Simulation summary

At the r²SCAN level, an O atom (bonded to 2 Ga and 1 Zn at 1.80 to 2.06 Å) in amorphous InGaZnO4 of low density (4.75 g/cm³) (defect-free, quenched sample 3) (remark: such values missed their lab check; a learned potential made the glass; the sign means little, as η is near 1) shows a quadrupole coupling C_Q of ¹⁷O of -4.09 MHz and a field-gradient asymmetry η of 0.94.